DFT results

C6H8O2 (space group C2/m) | r²SCAN + SOC | valence spin splitting 0.00 meV | valence spin splitting coefficient α 0.00 eV Å | conduction spin splitting 0.00 meV | conduction spin splitting coefficient α 0.00 eV Å